Calculated properties

r2SCAN+rVV10 gives the band of the antisymmetric Hf-O stretch of OH bonded to Hf (one mode per cell) at the reacting site before the step Hf-O-H* + Ti(OMe)4 → Hf-O-Ti(OMe)3* + MeOH (earlier: HfCl4 binds at O-H and loses Cl as HCl, then H2O replaces the grafted group's Cl with OH, releasing HCl (three times)) on SiO₂(101) (α-cristobalite, 4.9 single silanols/nm²) (A_cell = 1.6 nm²) an average length of the stretching bonds of 2.026 Å and a Cartesian force constant of the bonded pair projected onto the bond axis of 14.5 eV/Å².